Compound	Symmetry	Functional	Formation energy from the elements [eV atom⁻¹]
ScPd2AgGa2	P-3m1	PBEsol	-0.64
PdSnBi2	Cmmm	PET-OMat-S (machine-learned potential)	-0.05